cubic tin dioxide (space group Pa-3), N replacing O (N_O), in the growth regime where the defect forms most readily / r2SCAN with HSE06 band edges (remark: further charges may be stable) / formation energy with Fermi level at valence band top (charge +3): -1.19 eV / formation energy with Fermi level at valence band top (charge +2): 0.07 eV / formation energy with Fermi level at valence band top (charge +1): 1.16 eV / formation energy with Fermi level at valence band top (charge 0): 2.91 eV / formation energy with Fermi level at valence band top (charge -1): 5.54 eV
ZnSr₂P₂ (space group Cmc2₁), Zn vacancy (V_Zn) / r2SCAN+rVV10 with HSE06 band edges / zero phonon line (electron capture at charge +2): 1.17 eV / relaxation energy (electron capture at charge +2): 0.32 eV / mean phonon energy (electron capture at charge +2): 20 meV / lower bound on the Huang Rhys factor (electron capture at charge +2): 16.0 / classical barrier to nonradiative capture (electron capture at charge +2): 0.56 eV / emission peak if radiative (electron capture at charge +2): 0.85 eV